UReB4 (space group P2/m)
functional: PET-OMat, on slabs that it relaxed and DFT didn't
average surface energy of the equilibrium crystal shape from slabs relaxed only with a machine-learning potential: 2.01 J/m^2
area fraction of the dominant facet family in the Wulff shape (slabs relaxed by MLIP only): 28 %
flatness of the Wulff construction from ML-relaxed slabs without DFT relaxation: 1
equilibrium morphology elongation from slabs optimized solely with a machine-learned force field: 1.05
ECS sphericity from surface slabs optimised with an ML potential alone: 0.93